compound  space group  experimental value  theory  result
Mg (elemental magnesium)  Fd-3m  Mg (P63/mmc): bulk modulus = 35.6 GPa (polycrystal)  PBEsol  bulk modulus B_0 35 GPa
Cd8Hg4Mg3TlS16  P-42m  -  HSEsol  theoretical bandgap energy 0.75 eV